Calculated properties

With WC, we obtain for a slab cut parallel to the (001) plane of hafnium(IV) carbide (HfC) (t ≈ 12 Å, outermost Hf atoms replaced with W) a calculated band gap of 0.00 eV.

With MACE-MPA-0 (machine-learned potential), we obtain for Sb substituting for Te in MgZn3S3Te in P3m1 (1 in 4) a substitution energy of 1.25 eV.

With DFT (r2SCAN), we obtain for a neutral Zr vacancy in HfZrC2 in R-3m (28-atom cell) a mean outward shift of the defect site's first shell of neighbours of 0.118 Å and a largest shift of a host atom of 0.119 Å.

With vdW-DF-cx, we obtain for Mg3ZnF8 in #71 a mean electron mass of 0.54 electron masses.